At the MACE-MPA-0 (machine-learned potential) level, MoAu2 (P6/mmm) (remark: without LO-TO splitting) shows a top optical phonon of 164 cm⁻¹. According to SevenNet-l3i5 (machine-learned potential), La3Au2 (I4/mmm) (remark: doubtful: it relaxed to a cell whose proportions differ from the given one's by over 8%; without LO-TO splitting) has a top optical phonon of 105 cm⁻¹. According to MACE-MPA-0 (machine-learned potential), Au4Zn (I4/mmm) (remark: without LO-TO splitting) has a top optical phonon of 154 cm⁻¹. At the PET-OMat-S (machine-learned potential) level, LaFeAl4 (Pmma) (remark: without LO-TO splitting) shows a top optical phonon of 432 cm⁻¹. At the HSE12 level, MnHfSb2 (P-3m1) (remark: without LO-TO splitting) shows a top optical phonon of 184 cm⁻¹. According to PET-OMat-S (machine-learned potential), SrGeS2 (P4/mmm) (remark: without LO-TO splitting) has a top optical phonon of 267 cm⁻¹. At the MACE-MPA-0 (machine-learned potential) level, YIn2AlN4 (I4/mmm) (remark: without LO-TO splitting) shows a top optical phonon of 510 cm⁻¹. According to HSE06, L12 TiPd3 (Pm-3m) (biaxial ε∥ = -1.2%, (111) plane) (remark: without LO-TO splitting) has a top optical phonon of 237 cm⁻¹. According to PET-OMat-S+D3(BJ) (machine-learned potential), Ba2ULi2S5 (C2/m) (remark: without LO-TO splitting) has a top optical phonon of 488 cm⁻¹. At the PET-OMat-S (machine-learned potential) level, Ag2Sn3Pb (Pn-3m) (remark: without LO-TO splitting) shows a top optical phonon of 123 cm⁻¹. At the SevenNet-l3i5 (machine-learned potential) level, RhCo4NiGa2 (R-3m) (remark: without LO-TO splitting) shows a top optical phonon of 248 cm⁻¹. According to HSE06+D3, CCl3F3Si (C2/m) (under 2 GPa pressure) (remark: without LO-TO splitting) has a top optical phonon of 1231 cm⁻¹.